DFT results

SrLaAgS2Se (space group Cmcm)
functional: revPBE0
computed direct gap Eg,dir: 3.483 eV